- monoclinic Ge1 N4 Sc2 Zn1 (Pm): PBEsol (remark: doubtful) mean electronic relative permittivity 6.870, long-wavelength refractive index (mean over directions) 2.621
- monoclinic As2 S1 Se2 (C2/m): AK13 mean electronic relative permittivity 11.91, long-wavelength refractive index (mean over directions) 3.451; vs observed: As2 S1 Se2 (amorphous): refractive index = 2.7 (at 1550 nm)
- monoclinic Al3 In1 P2 Sb2 (C2): PBEsol (remark: doubtful) mean electronic relative permittivity 11.28, long-wavelength refractive index (mean over directions) 3.359
- tetragonal Hg2 Pb1 S4 Zn1 (I-42m): r2SCAN mean electronic relative permittivity 7.261, long-wavelength refractive index (mean over directions) 2.695
- Li2ZnBr4 (P-42m): PBEsol mean electronic relative permittivity 3.174, long-wavelength refractive index (mean over directions) 1.781, birefringence (extraordinary less ordinary index) 0.004
- monoclinic Al2 Se2 Te3 (Cm): r2SCAN mean electronic relative permittivity 9.866, long-wavelength refractive index (mean over directions) 3.141
- monoclinic Ca1 Cl4 K2 (C2/m), under biaxial strain of +2% in the (010) plane: EV93 mean electronic relative permittivity 2.393, long-wavelength refractive index (mean over directions) 1.547
- tetragonal K2 Li1 Na1 Se2 (P-4m2): r2SCAN mean electronic relative permittivity 3.603, long-wavelength refractive index (mean over directions) 1.898, birefringence (extraordinary less ordinary index) -0.017
- reidite (zirconium silicate) (I4_1/a): LDA mean electronic relative permittivity 4.577, long-wavelength refractive index (mean over directions) 2.139, birefringence (extraordinary less ordinary index) -0.014; vs observed: ZrSiO4 (phase not stated): electronic permittivity = 3.8 (refractive index squared), refractive index = 1.94 (average over directions); ZrSiO4 (zircon, I41/amd): size of the birefringence = 0.059 (high-type zircon)
- monoclinic Ba1 Pb4 Sr1 Te6 (C2/m): PBEsol (remark: doubtful) mean electronic relative permittivity 15.74, long-wavelength refractive index (mean over directions) 3.967
- Ba2GaVO6 (Fm-3m): AK13 mean electronic relative permittivity 5.792, long-wavelength refractive index (mean over directions) 2.407, birefringence (extraordinary less ordinary index) 0.000
- Al3GaGeSb2Te (Cm): PBEsol (remark: doubtful) mean electronic relative permittivity 13.13, long-wavelength refractive index (mean over directions) 3.623
- trigonal I6 Pb1 Tl1 Y1 (P312): PBEsol mean electronic relative permittivity 5.219, long-wavelength refractive index (mean over directions) 2.284, birefringence (extraordinary less ordinary index) -0.109
- orthorhombic O5 Sb2 Si1 (Cmc2_1): r2SCAN (remark: doubtful: it relaxed to a cell whose proportions differ from the given one's by over 8%) mean electronic relative permittivity 4.271, long-wavelength refractive index (mean over directions) 2.067
- monoclinic Br8 Ca1 Ra2 Sr1 (C2/m): r2SCAN+D4 mean electronic relative permittivity 3.132, long-wavelength refractive index (mean over directions) 1.770
- CsMgAgSe2 (Cmme): PBEsol mean electronic relative permittivity 5.168, long-wavelength refractive index (mean over directions) 2.273
- trigonal Ag2 Ba1 Mg1 O8 V2 (P-3): HLE16 mean electronic relative permittivity 3.483, long-wavelength refractive index (mean over directions) 1.866, birefringence (extraordinary less ordinary index) -0.033
- Ga3BP3Sb (Amm2): AK13 mean electronic relative permittivity 9.565, long-wavelength refractive index (mean over directions) 3.093
- monoclinic As2 Ca2 Cd1 Mg1 Sb2 Sr2 (Cm): PBEsol (remark: doubtful) mean electronic relative permittivity 10.79, long-wavelength refractive index (mean over directions) 3.284
- cubic Al1 Au1 Ti1 (F-43m): PBEsol (remark: doubtful) mean electronic relative permittivity 25.12, long-wavelength refractive index (mean over directions) 5.012
- triclinic Al1 Ga3 S2 Te4 (P1): PBEsol mean electronic relative permittivity 8.795, long-wavelength refractive index (mean over directions) 2.966
- CaY2S3O (Cm): r2SCAN+D3(BJ)-ATM mean electronic relative permittivity 4.721, long-wavelength refractive index (mean over directions) 2.173
- cubic ordered Hg0.25Mg0.75Se (P-43m): LDA (remark: doubtful) mean electronic relative permittivity 6.280, long-wavelength refractive index (mean over directions) 2.506
- SrCd5Se6 (C2/m): PBEsol (remark: doubtful) mean electronic relative permittivity 11.04, long-wavelength refractive index (mean over directions) 3.322
- monoclinic I3 Mg3 P1 (Pm): PBEsol+D3(BJ) mean electronic relative permittivity 4.424, long-wavelength refractive index (mean over directions) 2.103
- Cs3KH3Br (Pmmm): r2SCAN mean electronic relative permittivity 2.631, long-wavelength refractive index (mean over directions) 1.622
- orthorhombic Cs2 Pd1 Pt2 Se4 (Fmmm): PBEsol (remark: doubtful) mean electronic relative permittivity 7.388, long-wavelength refractive index (mean over directions) 2.718
- triclinic Ge3 N4 O2 Si1 (P1): r2SCAN+D3(BJ)-ATM mean electronic relative permittivity 3.816, long-wavelength refractive index (mean over directions) 1.953
- rhombohedral Br6 K1 Na1 Pb2 (R3): r2SCAN mean electronic relative permittivity 3.806, long-wavelength refractive index (mean over directions) 1.951, birefringence (extraordinary less ordinary index) 0.015
- CsRb2AuF4 (Imm2): PBEsol (remark: doubtful) mean electronic relative permittivity 2.791, long-wavelength refractive index (mean over directions) 1.671
- Zn5Se3STe (Cm): PBEsol (remark: doubtful) mean electronic relative permittivity 7.584, long-wavelength refractive index (mean over directions) 2.754
- Sb2Te5 (Fdd2): r2SCAN (remark: doubtful) mean electronic relative permittivity 11.02, long-wavelength refractive index (mean over directions) 3.319